Within r2SCAN ΔSCF on r2SCAN+rVV10 geometries, a surface Zr atom (bonded to 6 O, and to Cl of the adsorbate; 1.6 Å below the adsorbate-free surface's top heavy atom) beside reacted Cl2 (split into Cl (on Zr) and ClHO (with OH from the slab, on Zr)) on ZrO2(-111) (monoclinic, hydroxylated, bridging OH at 4.5 nm⁻²) (surface coverage 0.75 nm⁻²) (remark: its lab check passed, but had no case like this; its calibration, in a metal, may not carry over; other products may be lower; less sure for a transition metal in a compound) is found to have a Zr 3d5/2 BE (vs. E_vac of the adsorbate-free surface, one-point calibration to experiment) of 185.81 eV.